Simulation summary

compound & space group & case & method & result \\
\hline
Al3AgSn & Cm & - & PBEsol & formation energy 0.06 eV per atom \\
ZrTiSe4 (zirconium titanium selenide) & P2/m & +1% biaxial strain in the (100) plane, other dimensions held & PBE+D3(BJ) & calculated band gap 0.00 eV \\